Simulation summary

At the rev-vdW-DF2//r2SCAN+rVV10 level, pentakis(dimethylamido)tantalum adsorbed on a full inhibitor layer of aniline (bound by aniline → C6H6N* + ½ H2; 1.9 per nm²) on Ru(0001) (clean surface) (lateral cell area: 1.57 nm²) (remark: not checked against measurements) shows a molecular ΔE_ads (negative for binding) of -0.91 eV.
According to transition-state theory with Eckart tunneling on ωB97M-V//ωB97X-D3(BJ), the abstraction AlH(CH3)2(g) + NH2(g) → AlH(CH2)(CH3)(g) + NH3(g) (remark: overstated, as the saddle lies below the reactants) has a base-10 logarithm of the high-pressure-limit probability of reaction per collision at 100 °C of -0.9, a base-10 logarithm of the high-pressure-limit probability of reaction per collision at 200 °C of -1.6, a base-10 logarithm of the high-pressure-limit probability of reaction per collision at 300 °C of -2.0 and a base-10 logarithm of the high-pressure-limit probability of reaction per collision at 400 °C of -2.3.
At the r2SCAN + T-matrix and Boltzmann transport level, Ni on B's site in BN (F-43m) (neutral, 3 unpaired electrons, 1e20 defects/cm³) (remark: this method missed its lab check; leaves out scattering by the defect's spin or reorientation) shows a mean phonon-defect scattering rate at 3 THz (mass perturbation only) of 0.39 ns⁻¹, a mean phonon-defect scattering rate at 4 THz (mass perturbation only) of 1.5 ns⁻¹, a mean phonon-defect scattering rate at 6 THz (mass perturbation only) of 14 ns⁻¹, a mean phonon-defect scattering rate at 8 THz (mass perturbation only) of 150 ns⁻¹, a mean phonon-defect scattering rate at 12 THz (mass perturbation only) of 140 ns⁻¹ and a mean phonon-defect scattering rate at 16 THz (mass perturbation only) of 68 ns⁻¹.
According to rev-vdW-DF2, an ordered monolayer of the thiol C11H25NS (R-SH → RS* + ½ H2, R = 11-aminoundecyl) on adsorbate-free Cu(111) surface (3.64 molecules/nm², 1 per cell) (remark: this kind of calculation missed its lab check; without the metal adatoms that real thiolates bind) has a monolayer thickness (top atom of the uncoated surface to top atom of the molecules, excluding H) of 11.1 Å.
At the HISS level, P on O's site in InGaZnO4 (P2/m) (with its cations ordered, on the O site with 2 Ga + 2 Zn neighbours at a mean 2.03 Å, net spin 0 μB at charge +1 and 1 μB at charge 0, in a metastable form at charge +1) (remark: one charge is never the lowest (negative U); this method missed its lab check) shows an E(+1/0) - E_VBM of 2.73 eV and an E_CBM - E(+1/0) of 1.32 eV.
According to RPBE//r2SCAN+rVV10, the etch step (*N)2SiF2 + HCl(g) → (*N)SiClF2 + *NH (HCl breaking the Si-N back bond; once the site has reacted with 1 HF) on a-Si3N4 (4.3 F nm⁻², 4.3 NH nm⁻²) (at the silicon atom that originally has 1.58 and 1.58 Å Si-F bonds and 1.72 and 1.74 Å Si-N bonds, losing the 1.72 Å bond, 1.16 nm² per cell) (remark: not checked against measurements; one patch of a glass that a learned potential made; one site of one small amorphous model; the surface is metastable, as it has a lower form) has an adsorption energy of the pre-reaction complex (negative if exothermic) of 0.03 eV and an energy of reaction from isolated reactants to product at the most favorable site sampled of -0.72 eV.
At the HSE06 level, substitutional P on the Al site in wurtzite AlN (P6_3mc) (remark: a charge may not be stable) shows a q_min (lowest stable charge state) of -4 e.
At the PBEsol level, Al-doped, O-deficient anatase TiO2 (2 Al_Ti + 1 V_O in 16 f.u.) (one SQS realization, zero-stress geometry, s.g. P1, axes in the parent anatase setting with a ≤ b) (remark: the same calculation in PBEsol on the r2SCAN+rVV10 structure missed its lab check) shows an optical dielectric constant ε_opt (E ∥ a) of 6.20, an ion-clamped dielectric constant along b of 5.95 and an optical permittivity ε∞ along c of 5.72.
According to ωB97M-V/SMD//B3LYP-D4 with 12 explicit outer waters and a learned potential's vibrations, the aqueous conversion of [Cu(CO3)(H2O)4] (octahedral, doublet, ligand bound by 2 O) to [Cu(CO3)(H2O)3] (square pyramidal, doublet, ligand bound by 2 O) (balanced by liquid water; ligand, in any protonation state: carbonate) (remark: not checked against measurements; unsure by about 10 kJ/mol) has a standard free energy change ΔG° at 25 °C of 12.0 kJ/mol.
At the rev-vdW-DF2 level, chd adsorbed on Ru/Si-terminated CsCl-type RuSi(110) (chd: 1,3-cyclohexadiene) (remark: this method missed its lab check on binding energies) shows a ΔG_ads (harmonic approximation, 200 °C, 10 Pa) of -0.13 eV, a ΔG_ads (harmonic approximation, 300 °C, 10 Pa) of 0.16 eV and a ΔG_ads (harmonic approximation, 400 °C, 10 Pa) of 0.44 eV.
According to rev-vdW-DF2, the band of the bend of OH bonded to Si (mixed with the Si-O stretch of OH bonded to Si; motion of the slab's own bonds; the higher in wavenumber of 2 such; one mode per cell) at the reacting site before the step O-H* + O-Hf(NEtMe)3* → (O)2Hf(NEtMe)2* + HNEtMe (earlier: Hf(NEtMe)4 binds at O-H and loses NEtMe as HNEtMe) on amorphous SiO2 surface carrying 4.1 × 10¹⁴ OH/cm² (lateral cell size 1.5 nm²) (remark: such values missed their lab check in r2SCAN+rVV10; one small patch, and a learned potential made the glass) has a vibrational frequency in the harmonic approximation of 1035 1/cm.
According to ωB97M-V/SMD//B3LYP-D4 with no outer waters, the aqueous conversion of [Co(C4H13N3)(H2O)3]²⁺ (octahedral, quartet, ligand bound by 3 amine N) to [Co(C4H13N3)(H2O)3]²⁺ (octahedral, doublet, ligand bound by 3 amine N) (ligand, in any protonation state: diethylenetriamine) (remark: not checked against measurements) has a standard free energy change ΔG° at 25 °C of 28.9 kJ/mol.
According to r2SCAN, interstitial H in a stack of amorphous HfO2 and amorphous SiO2 between TiN(001) electrodes with 1.7 more O per nm² (10.9 Å from the electrode's outer plane at interface 1 (with the amorphous HfO2) and 1.4 Å from the boundary between the oxides, in the amorphous HfO2, 8.6×10¹³ per cm²) (remark: one site in one model) has a change in the electrode's Bader electron count caused by the defect of -0.51, a QTAIM atomic charge of H of -0.55 e and a shortest bond distance from the H atom, to a neighboring Hf of 2 Å.
According to B2GP-PLYP-D3(BJ)//ωB97X-D3(BJ), the gas-phase dissociative electron attachment e⁻ + As(O)H → AsO⁻ + H (remark: not checked against measurements) has a thermodynamic energy threshold E_thr at 0 K of 1.14 eV.
At the transition-state theory on r2SCAN+rVV10 level, the reaction CH3* + H* → CH4(g) (recombinative desorption) at two top atoms that surface each other across a trough (Si-CH3 and Ge-H) on (110)-oriented Si with an otherwise H-saturated surface (periodic cell with a 1.25 nm² cross section) (remark: this method missed its lab check on barriers) shows a log10 of the rate constant of crossing the barrier in s⁻¹ (from the start of the path, 400 °C) of -5.8, a log10 of the rate constant of crossing the barrier in s⁻¹ (from the start of the path, 600 °C) of -1.5, a log10 of the rate constant of crossing the barrier in s⁻¹ (from the start of the path, 800 °C) of 1.3 and a log10 of the rate constant of crossing the barrier in s⁻¹ (from the start of the path, 1000 °C) of 3.1.
At the r2SCAN+rVV10 + transition-state theory with a kT/h prefactor level, an N DB with two Ga back bonds and one Al back bond near the SiO2/Al0.25Ga0.75N interfaces on the polar faces (0.8 Å into the Al0.25Ga0.75N from interface 2, the N face, (000-1), of Al0.25Ga0.75N against SiO2, total charge 0, reaction: N• + H2 → N-H + H) (remark: one path at one site in one model; not checked against measurements) shows a log10 of the reverse-reaction rate per second with zero-point vibrational energy correction, 125 °C of 4.5 and a log10 of the reverse-reaction rate per second with zero-point vibrational energy correction, 400 °C of 8.2.